Computed values

Formula, Symmetry, Case, Functional, Work function [eV]
Pt2B, Fddd, "(010)-oriented surface, 8.6 Å thick layer", r2SCAN+SOC, 5.39
Ge4C, -, "(11-20)-oriented film, parent-cubic {110} orientation, thickness of about 7 Å, with replacement of the outermost germanium by tin", GAM, 4.13